{"compound": "a-SiO2 (4.1 OH/nm²)", "system": "reaction O-H* + Ru(EtCp)(dmpd) → O-Ru(EtCp)* + Hdmpd (Ru(EtCp)(dmpd) = (2,4-dimethylpentadienyl)(ethylcyclopentadienyl)ruthenium) at a full inhibitor layer of acetic acid (bound by AcOH + OH* → C2H3O2* + H2O; 3.4 per nm²), 1.45 nm² cell", "method": "ωB97M-V//r2SCAN+rVV10", "remark": "not checked against measurements; one patch of a glass that a learned potential made; the slab has a lower form", "reaction energy from the separated reactants to the adsorbed products [eV]": 0.58, "overall energy change of reaction from isolated reactants to isolated products [eV]": 1.22}
{"compound": "amorphous InGaZnO_x (In/Ga/Zn molar ratio 2/1/2)", "system": "O atom (bonded to 2 Ga and 2 Zn; 3.48 Å from the defect) at interstitial H (charge -1; as a hydroxyl; nearest metals Zn at 2.5 Å, In at 2.6 Å, Ga at 2.6 Å, Zn at 2.6 Å and Zn at 2.7 Å)", "method": "r2SCAN", "remark": "such values missed their lab check; a learned potential made the glass; it may ionize in a larger cell; metals trap two of the electrons, and in HSE06 such forms are almost never as stable as charge +1", "¹⁷O QCC (C_Q) [MHz]": 1.68, "ηQ": 0.76}
{"compound": "amorphous InGaZnO4", "system": "O atom (bonded to 2 In and 1 Ga; to 3 In and 1 Ga without the defect; 2.80 Å from the defect) at interstitial H (charge -1; as H on metal; nearest metals In at 1.7 Å, Ga at 1.9 Å, Ga at 2.9 Å, In at 3.4 Å and In at 3.5 Å)", "method": "r2SCAN", "remark": "such values missed their lab check; a learned potential made the glass; usually not the lowest form at this charge", "¹⁷O QCC (C_Q) [MHz]": 4.59, "ηQ": 0.45}
{"compound": "clean iridium (111) surface", "system": "reaction Cl* + SiMe3* → SiMe3Cl (ligand's removal by a reducing agent's fragment; following SiMe3Cl → SiMe3* + Cl*; the grafted Si is bonded to one Ir of the surface), 1.02 nm² cell", "method": "r2SCAN+rVV10", "zero-point energy correction to the activation energy [eV]": 0.01, "zero-point correction to ΔE_rxn, to the separated products [eV]": 0.02}
{"compound": "HfO2", "space_group": "P21/c", "system": "baddeleyite structure, axes a < b < c, β = 100°, in tension along [101], other stresses relaxed", "method": "r2SCAN", "minimum phonon frequency over q-points commensurate with a small supercell at a tensile strain of 5% (excluding acoustic modes at Γ, imaginary given as negative) [THz]": 2.44}
{"compound": "gaseous BO2⁺", "system": "cation of: boron dioxide", "method": "ωB97M-V//ωB97X-D3(BJ)", "multiplicity of the electronic ground state": 3}
{"compound": "cubic Y2O3", "space_group": "Ia-3", "system": "interstitial O, charge -1, spin 1/2, about C1 symmetry, nucleus: O with 4 Y at 2.26 to 2.46 Å and 1 O at 2.29 Å, part of the defect and with the most spin", "method": "r2SCAN on HSE06 geometries", "remark": "this charge is never the stable one; in a test radical the isotropic part was over 25% off the all-electron value", "¹⁷O isotropic hyperfine coupling constant [MHz]": -80.6, "anisotropic part b of the ¹⁷O hyperfine interaction (A∥ = a_iso + 2b) [MHz]": -96.1}
{"compound": "the aqueous conversion of [Ni(C5H7O2)(OH)(H2O)3] (octahedral, triplet, ligand bound by 2 carbonyl O) to [Ni(C5H7O2)(OH)(H2O)2] (square pyramidal, triplet, ligand bound by 2 carbonyl O)", "system": "balanced by liquid water; ligand, in any protonation state: acetylacetonate", "method": "PBE0-D3(BJ)/SMD//B3LYP-D4 with no outer waters", "remark": "not checked against measurements", "standard Gibbs free energy change at 25 °C [kJ mol⁻¹]": 2.0}
{"compound": "2H-WSe2", "system": "Br-for-Se substitution, with the pure elements as reservoirs", "method": "r2SCAN+rVV10 with HSE06 band edges", "remark": "not checked against measurements", "defect formation enthalpy with the Fermi energy at midgap [eV]": 1.40, "ground-state defect charge for EF − EV = Eg/2 [e]": 1}
{"compound": "beta-Ga2O3", "space_group": "C2/m", "system": "Ni on Ga's site, on the Ga site with 6 O neighbours at a mean 2.00 Å, net spin 0 μB at charge +1 and 1 μB at charge 0", "method": "HSE06", "remark": "from an extrapolated curve; such barriers missed their lab check, and real ones can be far lower", "classical electron-capture energy barrier from the crossing of the configuration-coordinate curves, initial charge +1 [eV]": 1.41}
{"compound": "pristine ruthenium (0001) substrate", "system": "C atom (in C5H7CuO2; bonded to 3 H and C; C-C 1.50 Å) of the adsorbed product of the step Cu(acac)2 → Cu(acac)* + acac*, coverage 0.99 per nm²", "method": "PBEsol ΔSCF on r2SCAN+rVV10 geometries", "remark": "its lab check passed, but had no case like this; the product may have lower forms", "binding energy of the C 1s photoemission line (zero at the Fermi level, calibrated using one measured line) [eV]": 284.88}
{"compound": "a free-standing (011) film of 8 cation layers cut from monoclinic (P21/c) Hf0.5Zr0.5O2", "system": "Hf and Zr in alternate planes, at -3% biaxial strain, bare", "method": "r2SCAN+rVV10", "remark": "not checked against measurements", "bulk in-plane stress parallel to the 4.95 Å cell axis at the film's strain (negative if compressive) [GPa]": -9.73, "in-plane normal stress of the equally strained bulk transverse to the 4.95 Å lattice vector (positive in tension) [GPa]": -11.67, "abs(σxy) of the bulk at equal strain (x ∥ 4.95 Å cell edge, xy = film plane) [GPa]": 1.64, "in-plane surface stress τ in the direction of the 4.95 Å cell vector (positive in tension) [N/m]": 1.01, "in-plane surface stress normal to the 4.95 Å lattice vector (positive = tensile) [N/m]": 6.35, "absolute in-plane shear surface stress parallel to the 4.95 Å cell edge [N/m]": 1.09}
{"compound": "Si• with Ge, O and Si back bonds near the interface of HfO2/SiO2 on Si0.75Ge0.25(001) coherently strained to Si", "system": "0.6 Å into the Si0.75Ge0.25 from interface 1, the upper (001) face of Si0.75Ge0.25 against SiO2, total charge 0, reaction: Si-H + H′2 → Si-H′ + HH′", "method": "RPBE", "remark": "one path at one site in one model; more than one step, with one saddle converged; the same calculation in HSE06 missed its lab check", "forward energy barrier [eV]": 1.73, "reverse barrier [eV]": 2.02}
{"compound": "free-standing cubic (P-43m) ZrO2(111) slab with 8 cation layers", "system": "bare, held to its symmetry", "method": "r2SCAN+rVV10", "remark": "not checked against measurements", "relative energy of the parent bulk polymorph, referenced to bulk monoclinic P21/c [meV per cation]": 88.4}
{"compound": "RuLaGe", "space_group": "P4/nmm", "system": "r2SCAN structure", "method": "r2SCAN + spin-orbit coupling + Boltzmann transport with a constant mean free path", "remark": "the same calculation in r2SCAN missed its lab check", "1/(e·abs(mean RH)) at 295 K [×10²² cm⁻³]": 3.72, "295 K Hall mobility per nm of MFP [cm² V⁻¹ s⁻¹]": 1.02}
{"compound": "amorphous In-Ga-Zn oxide (In:Ga:Zn = 10:1:1)", "system": "O atom (bonded to 2 In and 1 Ga; 3.75 Å from the defect) at interstitial H (charge -1; as a hydroxyl; nearest metals In at 2.4 Å, In at 2.5 Å, In at 2.5 Å, In at 2.6 Å and In at 3.1 Å)", "method": "LAK on r2SCAN geometries", "remark": "such values missed their lab check; a learned potential made the glass; it may ionize in a larger cell; metals trap two of the electrons, and in HSE06 such forms are almost never as stable as charge +1; includes a lasting rearrangement of the glass", "¹⁷O QCC (C_Q) [MHz]": 4.84}